DFT results

Calculations on S substituting for Te in VPt2Se4Te2 in C2/m (1 in 6) with r2SCAN+D3(BJ) yield a density of states within about 0.4 eV of the Fermi energy of 0.334 states/eV per atom, a DOS spin polarization near EF of 43.88 %, a total magnetic moment per cell of 3.708 μ_B and a largest atomic spin magnetic moment of 1.732 μ_B. Calculations on a neutral V_{Al} center (12-fold site) in G-phase Ti6Ni7Al16 (29-atom simulation cell) with BLYP yield a density of states within about 0.4 eV of the Fermi energy of 0.473 states/eV per atom.